- Sc3NiCu2Zn3 (space group #189): r2SCAN meta-GGA Ni–Zn nearest-neighbor distance 2.47 Å, Cu–Zn nearest-neighbor distance 2.58 Å, Sc–Ni nearest-neighbor distance 2.70 Å
- Ra2NBr (space group #166): r²SCAN+rVV10 shifted to the HSE06 gap calculated absorption threshold measured from the band-gap energy 0.97 eV, direct-transition absorption onset at α = 10 × 10⁴ cm⁻¹ 2.98 eV, α at 589 nm (direct transitions only) 0.20 per μm, photovoltaic efficiency limit of a 0.5 μm film from direct optical transitions 9.4 %
- ZrPdSn (space group #62): r2SCAN meta-GGA average Bader volume per Zr atom 15.9 Å^3, average Bader volume per Pd atom 20.3 Å^3, average Bader volume per Sn atom 23.2 Å^3
- RuSbAs (space group #31): GW (G0W0@r²SCAN) calculated direct gap E_g^dir 0.96 eV, renormalisation factor Z at the valence-band maximum 0.75, Z_CBM 0.74, calculated SOC-corrected band gap 0.59 eV, calculated direct gap E_g,dir with spin-orbit coupling included 0.94 eV
- HfPt5Al (space group #123): r2SCAN meta-GGA elastic stiffness constant C11 324 GPa, elastic stiffness constant C12 175 GPa, elastic stiffness constant C13 161 GPa, elastic stiffness constant C33 300 GPa, elastic stiffness constant C44 105 GPa, elastic stiffness constant C66 130 GPa
- scandium dioxide (space group #12): r2SCAN meta-GGA average Bader volume per Sc atom 8.4 Å^3, average Bader volume per O atom 11.6 Å^3
- Au5As (space group #38): r2SCAN meta-GGA average Bader volume per Au atom 18.0 Å^3, average Bader volume per As atom 16.9 Å^3
- C13H9ClCu2N4 (space group #2): r²SCAN+rVV10 mass density 2.08 g/cm³
- FeV3S6 (space group #148): HSE06 hybrid DFT calculated electronic band gap 0.11 eV
- K3Mn2Br5Cl2 (space group I4/mmm): r²SCAN+U+rVV10 shifted to the HSE06 gap direct-transition absorption onset at α = 1 × 10⁴ cm⁻¹ 4.92 eV, calculated absorption threshold measured from the band-gap energy 0.26 eV, direct-transition absorption onset at α = 10 × 10⁴ cm⁻¹ 5.14 eV, α at 589 nm (direct transitions only) 0.00 per μm, photovoltaic efficiency limit of a 0.5 μm film from direct optical transitions 0.0 %
- MnFeAl2 (space group #123): r2SCAN meta-GGA interband part of Im ε(ω) at a photon energy of 3 eV 16, interband part of Im ε(ω) at a photon energy of 5 eV 12
- LaPdBN (space group #129): r2SCAN meta-GGA mean atomic volume 14.5 Å³/atom
- HoMo2SbO9 (space group #15): r2SCAN meta-GGA Sb-site V_zz -39.8 ×10²¹ V/m², antimony electric field gradient (EFG) asymmetry parameter 0.06, magnitude of e²qQ/h at the Sb site 523 MHz, maximum antimony nuclear quadrupole resonance (NQR) frequency 157 MHz
- Cu4ZnSi (space group #63): r2SCAN meta-GGA real relative permittivity (n² − k²) at 633 nm -13, optical dielectric constant (imaginary part, 633 nm) 12
- AgAuTe4 (space group P2/c): r²SCAN+rVV10 Pugh ratio (K/G) 1.73, longitudinal sound velocity 2.84 km/s, transverse speed of sound 1.62 km/s, average acoustic velocity 1.80 km/s, Debye temperature (Θ_D) 176 K, minimum lattice thermal conductivity 0.36 W/(m·K)
- VP2O7 (space group #4): r²SCAN+U shifted to the HSE06 gap direct-transition absorption onset at α = 1 × 10⁴ cm⁻¹ 2.96 eV, calculated absorption threshold measured from the band-gap energy 0.17 eV, direct-transition absorption onset at α = 10 × 10⁴ cm⁻¹ 4.11 eV, α at 589 nm (direct transitions only) 0.00 per μm, photovoltaic efficiency limit of a 0.5 μm film from direct optical transitions 4.3 %